Within dielectric-dependent range-separated hybrid r2SCAN, a single Ni adatom on a suspended As monolayer with the buckled hexagonal structure (remark: such values missed their lab check) is found to have a transition level above valence band (0/-1) of 2.69 eV, a transition level below conduction band (0/-1) of 0.39 eV and a transition level relative to the vacuum level (0/-1) of -3.60 eV.

Within DD-PBE0 on HSE06 geometries, the Na_{Al} defect in wurtzite AlN (charge -1, spin 1/2, about Cs symmetry, nucleus: Na with 4 N at 2.17 to 2.22 Å, part of the defect, 2.22 Å from the atom with the most spin) (remark: the isotropic part lacks core polarization) is found to have an isotropic ²³Na hyperfine coupling a of -8.99 MHz and an axial ²³Na hyperfine coupling b (A∥ = a + 2b) of 12.5 MHz.

The Nb_{Ru} defect in AlRu [Pm-3m, no. 221] (rich limits set by the pure elements or spontaneous vacancies, ignoring other compounds) was studied in PBEsol on r2SCAN geometries (remark: not checked against measurements), where its solution energy (Ru-rich, Nb from bulk Nb) equals 0.73 eV and its solution energy (Al-rich, Nb from bulk Nb) equals -0.52 eV.

the gas-phase dissociative electron attachment e⁻ + BF3(py) → BF2(py)⁻ + F (py: pyridine) was studied in CCSD(T)//ωB97X-D3(BJ) (remark: not checked against measurements), where its thermochemical threshold energy at 0 K equals 5.32 eV.

Within HSE06 ΔSCF on r2SCAN geometries, a Zn atom (neighbours O at 1.93, 1.94 and 1.97 Å; H at 1.63 Å; nearest metal Zn at 3.06 Å; 1.63 Å from the defect) at interstitial H (charge -1; as H on metal; nearest metals Zn at 1.6 Å, In at 1.9 Å, Ga at 3.4 Å, Zn at 3.5 Å and Zn at 3.5 Å) in amorphous indium gallium zinc oxide with an atomic ratio of In:Ga:Zn = 2:1:2 (remark: not checked against measurements; a learned potential made the glass; usually not the lowest form at this charge; without the cell's charged background, about 0.2 eV higher per unit of positive charge) is found to have a core-level Zn 2p binding-energy shift (relative to its element's mean in the defect-free film) of 0.28 eV.

CdTe (F-43m) with Li on 3.12% of the Cd sites (4.5×10²⁰ cm⁻³) (periodic array of neutral dopants, at the undoped r2SCAN+rVV10 lattice, no spin-orbit coupling) was studied in DFT (r2SCAN) (remark: the same calculation in HSE06 missed its lab check), where its rise of the absorption edge (undoped host with as many holes in rigid bands) equals 0.247 eV, its optical effective mass (undoped host with as many holes in rigid bands) equals 0.614 m_e and its unscreened plasma energy (undoped host with as many holes in rigid bands) equals 1.01 eV.

the Ir(111)/Pca2_1-Hf0.5Zr0.5O2(111)/Ir(111) junction in short circuit (6 cation planes thick, ordered alloy, fcc Ir strained to fit the film, abrupt single-domain model, polarization counted from cubic fluorite, with 1/2 O added and 1/2 H added for each outermost cation at its top interface) was studied in TASK on r2SCAN+rVV10 geometries (remark: not checked against measurements; such voltages were far off in lab checks, mostly with the wrong sign), where its built-in voltage (top electron barrier minus bottom, at zero displacement field) equals 0.50 V.

monolayer ZrOF2 in the NbOI2 structure (relaxed from a polar start) was studied in HSE06 on r2SCAN+rVV10 geometries (remark: not checked against measurements; it has no polar well; another form is lower than the polar one), where its calculated band gap equals 5.1 eV.